First-principles data

formula & space group & case & method & remark & result \\
\hline
Zr$_6$RhSb$_2$ & P31m, #157 & $\mathrm{In_{Sb}}$, 1 in 6 & r²SCAN & - & density of states N(E) averaged over approximately E$_F$ ± 0.4 eV 0.830 states/eV per atom \\
purple plague (AuAl$_2$) & Fm$\bar{3}$m, #225 & $\mathrm{Zr_{Al}}$, 1 in 32 & r²SCAN & doubtful & ΔE$_{sub}$ 0.4 eV \\
CsHSe & P21/m & - & HSE06 & - & electron band mass 0.36 m₀ \\
Lu$_2$Sc$_4$Al$_2$N & I4/mmm, #139 & - & PET-OMAD-S (machine-learned potential) & - & G$_{Hill}$ 47.07 GPa; VRH Young's modulus 116.9 GPa; ω$_{max}$(Γ) of the simulation cell 462.3 1/cm; energy of mixing ΔE$_{mix}$ (reference states: Sc$_6$Al$_2$N and Lu$_6$Al$_2$N, both in space group Fm$\bar{3}$m) 25.48 meV/atom; Poisson's ratio (Voigt–Reuss–Hill average) 0.242; longitudinal sound speed in the polycrystalline material 4.984 km/s \\
InNbO4 & P2/c & Pt substituting for In, 1 in 8 & HSE06 & - & cell parameter a 4.827 Å; unit cell dimension b 5.795 Å; c 5.132 Å; mean dopant-site bond length (CN = 6) 2.109 Å; lattice volume change on a per-atom basis -0.427 % \\
CaMgYZn & - & slab cut parallel to the (110) plane, about 10 Å thick, with Ba for the outermost Ca & vdW-DF3-opt1 & - & work function Φ 2.9 eV \\
K4InBr5 & I4/m & - & vdW-DF2 & - & directional harmonic mean hole mass ⟨1/m$_h$*⟩⁻¹ 0.842 m₀ \\
HfAsO$_4$F & C2/m, #12 & $\mathrm{As_{i}}^{0}$, 28-atom cell, from the pure elements & r2SCAN+D3(BJ) & doubtful: it includes the strain energy of another functional's geometry & formation enthalpy 2.4 eV \\
Ag$_2$In$_2$GeO$_6$ & C2/m, #12 & $\mathrm{N_{O}}$ (4-fold site), 1 in 18 & HSE06 & doubtful: it includes the strain energy of another functional's geometry & ΔE$_{sub}$ 5.0 eV \\
TiCo$_2$Al$_2$(1 1 0) surface & I4mm, #107 & 11.9 Å film & HSE06 & doubtful: it includes the strain energy of another functional's geometry & surface energy σ 2.2 J m-2 \\
InAl$_5$P$_2$As$_4$ & Pm, #6 & $\mathrm{V_{As}}^{0}$ (site 2 of 4), 24-atom cell, from the pure elements & HSE06 & doubtful: it includes the strain energy of another functional's geometry & formation enthalpy 3.1 eV \\
Bi$_4$Ta$_2$O$_{11}$ & P$\bar{1}$, #2 & $\mathrm{Ge_{Ta}}$ (site 2 of 2), 1 in 4 & LDA & doubtful & total spin moment per cell 0.001 μB; maximum local spin moment 0.000 μB \\